WCu4Al3, slab cut parallel to the (110) plane, about 8 Å thick, with Ir for the outermost Al by BEEF-vdW → electron work function 4.99 eV
Sr3Mg2Al4 [C2/m], (010) surface, 9.6 Å film by DFT (r2SCAN) → electron work function 3.25 eV